First-principles data

HSE06 ΔSCF on r2SCAN+rVV10 geometries run on silanol-terminated SiO2 (α-cristobalite, (101) face) with 4.9 single ≡Si–OH sites per nm², Cl atom (in ClSb; bonded to Sb; accepting an H bond from O) of the adsorbed product of the step O-SbCl2* + H → O-SbCl* + HCl (earlier: SbCl3 binds at O-H and loses Cl as HCl), surface coverage 0.61 nm⁻² (remark: its lab check passed, but had no case like this; the product may have lower forms; less sure, as electrons probably drifted into a level that the hole pulls down) finished: core-level Cl 2p3/2 binding energy (from the vacuum level of the adsorbate-free surface, calibrated to one measured line) = 204.88 eV
r2SCAN ΔSCF on r2SCAN+rVV10 geometries run on clean m-HfO2(-111), Cl atom (bonded to 2 Hf of the surface) of reacted WCl6 (split into Cl5W (on Hf and O) and Cl (on Hf)), surface coverage 0.76 nm⁻² (remark: its lab check passed, but had no case like this; other products may be lower) finished: core-level Cl 2p3/2 binding energy (from the vacuum level of the adsorbate-free surface, calibrated to one measured line) = 203.76 eV